Calculated properties

thermal ALD of Rh on Rh(111) from Rh(CH2CHCHCH2)Cp, then chd, doses: 10 Pa for 2 s then 100 Pa for 10 s, with 5 s purges, chd: 1,3-cyclohexadiene / a mean-field microkinetic model on r²SCAN+rVV10//rev-vdW-DF2 (worse than guessing on published processes) (remark: this model missed its lab check; the precursor already loosens a ligand as it lands; the model has no sink for the precursor's carbon, so any that stays limits growth; the slab's lower magnetic state isn't used; self-limited growth, with solid C favoured) / net Rh growth per cycle (100 °C) 3.1 atoms/nm²